Computed values

| Crystal | Functional | Remark | Result |
|---|---|---|---|
| loss of one H atom from adsorbed SiH2Cl2 to the surface, forming SiHCl2* and H*, on Si-terminated NiSi2(111) | harmonic transition-state theory on r2SCAN+rVV10//rev-vdW-DF2 | the same calculation in rev-vdW-DF2 missed its lab check on barriers | log10 of the forward rate constant in s⁻¹ (200 °C) 6.8; log10 of the forward rate constant in s⁻¹ (300 °C) 7.7; log10 of the forward rate constant in s⁻¹ (400 °C) 8.4; log10 of the backward rate constant in s⁻¹ (300 °C, per site at unit coverages) 0.0; log10 of the reaction probability per collision from the gas (300 °C) -5.1 |
| elementary step C2H6* → C2H5* + H* on the Si-terminated (011) surface of PtSi (axes b < a < c) | optB88-vdW//rev-vdW-DF2 | the same calculation in rev-vdW-DF2 missed its lab check | activation barrier from the adsorbed reactant 1.28 eV; energy of the transition state relative to the gas-phase reactant 0.97 eV |